DFT results

At the r2SCAN meta-GGA level, an O atom (bonded to 3 Ga; 3.17 Å from the defect) at interstitial H (charge -1; as H on metal; nearest metals Zn at 1.7 Å, In at 1.9 Å, Zn at 2.7 Å, In at 2.9 Å and Ga at 3.3 Å) in non-crystalline InGaZnO4 (remark: such values missed their lab check; a learned potential made the glass; usually not the lowest form at this charge; includes a lasting rearrangement of the glass) shows a quadrupole coupling C_Q of ¹⁷O of 4.85 MHz and a field-gradient asymmetry η of 0.50.